DFT results

formula; system; functional; result
gaseous CuCl(C2Me2)⁻; doublet, anion of: (2-butyne)chlorocopper; ωB97X-D3(BJ); "Hirshfeld charge of the copper atom 0.17 e; Hirshfeld charge of the chlorine atom -0.57 e; Hirshfeld charge on the 2-butyne ligand -0.60 e; Hirshfeld spin population on the Cu atom 0.08; Hirshfeld spin population on the Cl atom 0.01; Hirshfeld spin population on the 2-butyne ligand 0.91"
gaseous Cu(acac)(PH3)⁺; doublet, cation of: (acetylacetonato)(phosphine)copper; ωB97X-D3(BJ); "Hirshfeld charge of the copper atom 0.64 e; net Hirshfeld charge on the acetylacetonato ligand 0.00 e; Hirshfeld (stockholder) charge on the phosphane ligand 0.36 e; Hirshfeld spin population on the Cu atom 0.61; Hirshfeld spin population on the acetylacetonato ligand 0.36; Hirshfeld spin population (N_α − N_β) of the phosphine moiety 0.03"
gaseous CuBr; name: copper monobromide; ωB97X-D3(BJ); "Hirshfeld charge of the copper atom 0.40 e; Hirshfeld charge of the bromine atom -0.40 e"
gaseous CuF; name: copper monofluoride; ωB97X-D3(BJ); "Hirshfeld charge of the copper atom 0.47 e; Hirshfeld charge of the fluorine atom -0.47 e"
gaseous Cu(hfac)⁺; doublet, cation of: (hexafluoroacetylacetonato)copper; ωB97X-D3(BJ); "Hirshfeld charge of the copper atom 0.93 e; Hirshfeld charge on the hexafluoroacetylacetonato ligand 0.08 e; Hirshfeld spin population on the Cu atom 0.57; Hirshfeld spin population on the hexafluoroacetylacetonato ligand 0.43"
gaseous Cu(dmap)⁻; doublet, anion of: (1-dimethylamino-2-propoxo)copper; ωB97X-D3(BJ); "Hirshfeld charge of the copper atom -0.31 e; Hirshfeld charge on the 1-dimethylamino-2-propoxo ligand -0.69 e; Hirshfeld spin population on the Cu atom 0.86; Hirshfeld spin population on the 1-dimethylamino-2-propoxo ligand 0.14"
gaseous Cu(acac)(N2)⁺; doublet, cation of: (acetylacetonato)(dinitrogen)copper; ωB97X-D3(BJ); "Hirshfeld charge of the copper atom 0.48 e; net Hirshfeld charge on the acetylacetonato ligand 0.41 e; Hirshfeld charge on the dinitrogen ligand 0.11 e; Hirshfeld spin population on the Cu atom 0.02; Hirshfeld spin population on the acetylacetonato ligand 0.98; Hirshfeld spin population on the dinitrogen ligand 0.00"
gaseous CuCl(thf); name: chloro(tetrahydrofuran)copper; ωB97X-D3(BJ); "Hirshfeld charge of the copper atom 0.25 e; Hirshfeld charge of the chlorine atom -0.47 e; Hirshfeld charge on the tetrahydrofuran ligand 0.22 e"